DFT results

Q: What does PET-OMat-S+D3(BJ) (machine-learned potential) give for Cs₂CoSeSF [#8] (+2% uniaxial strain along [11-20])?
A: The strain-induced change in total energy is 1.523 meV/atom and the σ_uniaxial (tensile > 0) is 1.070 GPa.

Q: What does rVV10 give for CH₃SiNO [#62] (+2% biaxial strain in the (001) plane)?
A: The strain-induced change in total energy is 0.494 meV/atom and the average in-plane stress (tensile positive) is 0.320 GPa.

Task: estimate the DFT-PBEsol result for Hg₂Cd₃S₄Te [#160] (+2.25% biaxial strain in the (10-10) plane).
Answer: strain-induced change in total energy 5.516 meV/atom and average in-plane stress (tensile positive) 1.612 GPa

Task: estimate the DFT-PBEsol result for Chevrel-phase Mo₃Te₄ (+1.6% biaxial strain in the (11-20) plane).
Answer: strain-induced change in total energy 2.001 meV/atom and average in-plane stress (tensile positive) 0.825 GPa

Q: What does rVV10 give for C₆H₈N₂O₂ [#14] (+2% biaxial strain in the (010) plane, other dimensions held)?
A: The strain-induced change in total energy is 0.779 meV/atom and the average in-plane stress (tensile positive) is 0.704 GPa.

Q: What does DFT (r2SCAN) give for hexagonal WSi2 [P6222] (+0.8% uniaxial strain along [1-100])?
A: The strain-induced change in total energy is 1.038 meV/atom and the σ_uniaxial (tensile > 0) is 3.134 GPa.

Q: What does DFT (r2SCAN) give for Pb5SSe4 [C2/m] (+1% biaxial strain in the (001) plane)?
A: The strain-induced change in total energy is 1.719 meV/atom and the average in-plane stress (tensile positive) is 0.976 GPa.

Q: What does DFT (r2SCAN) give for chalcopyrite zinc germanium arsenide [#122] (+1% biaxial strain in the (100) plane)?
A: The strain-induced change in total energy is 1.603 meV/atom and the average in-plane stress (tensile positive) is 1.139 GPa.

Task: estimate the SOGGA result for MgSn₅Se₆ [#12] (+1.8% shear strain between [100] and [010]).
Answer: strain-induced change in total energy 0.783 meV/atom and shearing stress (τ) 0.555 GPa

Task: estimate the SevenNet-l3i5 (machine-learned potential) result for Zr5S4 [I4/m] (+1.5% biaxial strain in the (001) plane, other dimensions held).
Answer: strain-induced change in total energy 6.670 meV/atom and average in-plane stress (tensile positive) 3.231 GPa

Task: estimate the DFT-PBEsol result for Hg₃Zn₂S₅ [#119] (+0.5% uniaxial strain along [001]).
Answer: strain-induced change in total energy 0.067 meV/atom and σ_uniaxial (tensile > 0) 0.184 GPa

Task: estimate the DFT (r2SCAN) result for LaAgSbF [#129] (-1% uniaxial strain along [001]).
Answer: strain-induced change in total energy 0.352 meV/atom and σ_uniaxial (tensile > 0) -0.456 GPa

Q: What does DFT-PBEsol give for AgCu₈ [#162] (-0.5% uniaxial strain along [1-100])?
A: The strain-induced change in total energy is 0.224 meV/atom and the σ_uniaxial (tensile > 0) is -0.929 GPa.

Task: estimate the rigid-ion Morse (force field) result for ZrTi₃O₈ [#6] (-1.2% uniaxial strain along [010]).
Answer: strain-induced change in total energy 1.665 meV/atom and σ_uniaxial (tensile > 0) -3.726 GPa

Task: estimate the PET-OMat-S (machine-learned potential) result for GdCdAsO [#129] (-2.4% biaxial strain in the (001) plane).
Answer: strain-induced change in total energy 10.77 meV/atom and average in-plane stress (tensile positive) -3.813 GPa

Task: estimate the DFT (r2SCAN) result for Cs2Cu2ZrTe4 [C222] (-1.5% biaxial strain in the (001) plane).
Answer: strain-induced change in total energy 2.661 meV/atom and average in-plane stress (tensile positive) -0.796 GPa